CdZn5S4Se2 (space group P3m1), +3.38% shear strain between [11-20] and [1-100]
functional: r2SCAN
ΔE vs. the undeformed cell: 2.198 meV/atom
τ_shear: 0.970 GPa

Sc6AlN7 (space group Immm)
functional: PBEsol
formation energy from the elements: -1.92 eV atom⁻¹

Nb3C2 (space group R-3c), on the lattice of Zr3C2
functional: HSE06
density of states within about 0.2 eV of the Fermi energy: 0.535 states/eV per atom

ScInSe2 (space group P6_3/mmc), +2% biaxial strain in the (0001) plane
functional: PET-OMat-S (machine-learned potential)
ΔE vs. the undeformed cell: 4.887 meV/atom
average in-plane stress (σxx + σyy)/2 (tensile > 0): 1.462 GPa

Ru2PtPd (space group P4/mmm), on the lattice of Fe2PtPd
functional: r²SCAN+rVV10
calculated Eg: 0.00 eV

NaAuBaTeSe (space group P2)
functional: optPBE-vdW
speed of sound (longitudinal, polycrystalline): 2.569 km s⁻¹
isotropic aggregate VS: 1.222 km s⁻¹
Debye temperature from elastic wave velocities: 126.9 K

D022 VPd3, +4.5% shear strain between [100] and [001]
functional: r2SCAN
calculated Eg: 0.00 eV

CsCl-type RhIn
functional: HISS
remark: without LO-TO splitting
highest Γ-point phonon frequency: 180 cm⁻¹

AgB (space group P-3m1)
functional: PBEsol
formation energy from the elements: 0.45 eV atom⁻¹

ScTlGeF6 (space group P312)
functional: PBEsol
remark: doubtful
electron effective mass: 2.21 m_0

Ag2GeMoN4 (space group I-4)
functional: MACE-MPA-0 (machine-learned potential)
remark: without LO-TO splitting
highest Γ-point phonon frequency: 709 cm⁻¹

La2Br4ICl (space group Amm2), +3.6% shear strain between [010] and [100]
functional: MS1
ΔE vs. the undeformed cell: 2.160 meV/atom
τ_shear: 0.530 GPa

cubic SrCl2
functional: GW (G0W0 from LDA)
calculated direct gap Eg,dir: 7.944 eV
experiment: band gap 7.5 eV

Ta2O5 (space group Cmmm)
functional: PBEsol+D3(BJ)-ATM
remark: without LO-TO splitting
highest Γ-point phonon frequency: 861 cm⁻¹

SrRhSi3 (space group I4mm)
functional: OFR2
cell volume per atom: 17.9 Å³/atom

MgPdAu6 (space group I4/mmm)
functional: PET-OMat-S (machine-learned potential)
remark: without LO-TO splitting
highest Γ-point phonon frequency: 234 cm⁻¹